Calculated properties

According to optB88-vdW//rev-vdW-DF2, the reaction CHCCCO* → CHCC* + CO* on Ir(100) (remark: the same calculation in rev-vdW-DF2 missed its lab check) has an activation barrier relative to the adsorbed reactant of 0.43 eV.